Calculated properties

crystal  symmetry  case  experiment  method  result
ZrCu5Al7  C2  -  -  DFT-r2SCAN  unit-cell parameter a 9.929 Å; unit-cell edge length b 8.507 Å; c-axis length 5.055 Å
monoclinic KV$_{5}$S$_{8}$  C2/m  -  -  DFT-PBEsol  unit-cell parameter a 17.09 Å; unit-cell edge length b 3.200 Å; c-axis length 8.357 Å
trigonal Pb$_{2}$SnS$_{2}$Te  P$\bar{3}$m1  -  -  DFT-HSE06  unit-cell parameter a 4.309 Å; c-axis length 10.56 Å
orthorhombic Cs$_{2}$CdPb  Cmcm  -  -  DFT-HSE06  unit-cell parameter a 12.24 Å; unit-cell edge length b 8.957 Å; c-axis length 7.162 Å; calculated density 4.953 g/cm^3; mean nearest-neighbour distance 3.497 Å; average distance from Cs to its 15 nearest neighbors 4.410 Å
Au4Al  I4/m  -  Au4Al (cubic): density = 16.38 g/cm³ (X-ray density from lattice constant)  DFT-r2SCAN  unit-cell parameter a 7.386 Å; c-axis length 3.107 Å; calculated density 15.97 g/cm^3; mean nearest-neighbour distance 2.638 Å; closest atom–atom distance 2.638 Å
tetradymite-type Bi2Te2Se  R-3m  Hf substituting for Bi, 1 in 14  -  r2SCAN+D3(BJ)  unit-cell parameter a 4.318 Å; c-axis length 30.65 Å; average bond length at the dopant site (6 nearest neighbors) 2.813 Å; atomic volume change ΔΩ/Ω$_{0}$ -0.409 %
rhombohedral TaMo$_{6}$  R$\bar{3}$  -  -  DFT-r2SCAN  unit-cell parameter a 11.84 Å; c-axis length 2.754 Å; calculated density 11.27 g/cm^3; mean nearest-neighbour distance 2.723 Å; closest atom–atom distance 2.718 Å
orthorhombic HfCoSi$_{2}$  Cmcm  -  -  DFT-r2SCAN  unit-cell parameter a 3.744 Å; unit-cell edge length b 15.61 Å; c-axis length 3.889 Å; calculated density 8.578 g/cm^3; mean nearest-neighbour distance 2.336 Å; closest atom–atom distance 2.124 Å